## HfZrSn2S8 in P2/m, neutral Cu interstitial, 24-atom cell
DFT (LDA) results
remark: doubtful
total magnetization of the cell: 0.006 μ_B
max. atomic spin moment ms: 0.001 μ_B

## fluorite PuO2, Cl_O, 1 in 16
r²SCAN-L results
total magnetization of the cell: 33 μ_B
max. atomic spin moment ms: 4.280 μ_B

## 2H-GaAs, Ta_Ga, 1 in 24
AM05 results
remark: doubtful: the moment doesn't fit the electron count, so bands are partly filled on this k-mesh
total magnetization of the cell: 1.75 μ_B
max. atomic spin moment ms: 0.925 μ_B

## Mg2Zn3Se2Te3 in Cm, In_Zn (site 1 of 3), 1 in 9
TASK results
remark: doubtful: the moment doesn't fit the electron count, so bands are partly filled on this k-mesh
total magnetization of the cell: 0.884 μ_B
max. atomic spin moment ms: 0.239 μ_B

## ZnBi2F12, Vac_F⁰ (site 3 of 6) in a sheet, 30-atom cell
DFT (LDA) results
remark: doubtful
total magnetization of the cell: 0.492 μ_B
max. atomic spin moment ms: 0.138 μ_B

## chalcopyrite CuGaTe2 in I-42d, Se_Cu, 1 in 16
r²SCAN+rVV10 results
total magnetization of the cell: 1 μ_B
max. atomic spin moment ms: 0.329 μ_B

## MgHgZn4Te6 in P3m1, Au substituting for Mg, 1 in 4
DFT (PBEsol) results
remark: doubtful
total magnetization of the cell: 0.488 μ_B
max. atomic spin moment ms: 0.058 μ_B

## CuB4O7 in Cmcm, Si substituting for B (site 2 of 2), 1 in 16
SOGGA results
total magnetization of the cell: 2.999 μ_B
max. atomic spin moment ms: 0.544 μ_B